First-principles data

Within r2SCAN+rVV10, a vacuum-separated Hf0.5Zr0.5O2 (011) slab containing 10 cation planes and constructed from the non-centrosymmetric orthorhombic structure (space group Pca2_1) ([001] polar axis, Hf and Zr on alternating atomic planes, pristine surfaces) (remark: not checked against measurements; it may have no barrier to the lower form; only metastable) is found to have an ECN of cation layer 7 from the P+ surface of 6.4, an ECN of cation layer 8 from the P+ surface of 6.6, an ECN of cation layer 9 from the P+ surface of 6.3 and an ECN of cation layer 10 from the P+ surface of 5.2.